ordered MgSe0.5S0.5 (space group R-3m, rhombohedral), temperature: 300 by self-consistent phonons (a learned potential corrected by PBEsol, on DFT's structure as the potential relaxed it when warm) -> minimum static SCPH frequency in the superlattice at 300 K with a PBEsol-corrected potential 74 cm-1, lowest static phonon frequency among modes that double the unit cell at 300 K from SCPH using a potential corrected to PBEsol 74 cm-1, static SCPH frequency of the lowest Γ-point optical mode at 300 K with a PBEsol-corrected potential 127 cm-1, static SCPH frequency of the lowest Γ-point optical mode (when that mode is polar) at 300 K with a PBEsol-corrected potential 127 cm-1, 300 K anharmonicity metric σ computed by SCPH with a machine-learned force field corrected to PBEsol 0.29, volume per atom at 300 K (SCPH, PBEsol-corrected ML potential) 19.11 A^3/atom
CsBa2InPa2O9 (space group P-3m1), temperature: 300 by self-consistent phonons (a learned potential corrected by PBEsol, on DFT's structure as the potential relaxed it when warm) -> minimum static SCPH frequency in the superlattice at 300 K with a PBEsol-corrected potential -18 cm-1, lowest static phonon frequency among modes that double the unit cell at 300 K from SCPH using a potential corrected to PBEsol -18 cm-1, static SCPH frequency of the lowest Γ-point optical mode at 300 K with a PBEsol-corrected potential 52 cm-1, 300 K anharmonicity metric σ computed by SCPH with a machine-learned force field corrected to PBEsol 0.26, volume per atom at 300 K (SCPH, PBEsol-corrected ML potential) 16.49 A^3/atom, onset temperature of dynamic stability by SCPH using a PBEsol-corrected machine-learning potential 350 K